Simulation summary

DFT-r2SCAN predicts that copper on the cobalt site (Cu_{Co}) (next to 8 Co, 2 Ta and 2 Ti) in monoclinic Ti-Ta-Co-Pt compound Ti₂TaCo₇Pt₂ (space group P2/m, No. 10) (1 in 14) has a density of states N(E) averaged over approximately E_F ± 0.4 eV of 0.552 states/eV per atom, a spin polarisation in the vicinity of the Fermi level of -79.16 %, a net spin magnetization integrated over the cell of 9.122 μ_B and a maximum site-projected spin moment of 1.353 μ_B.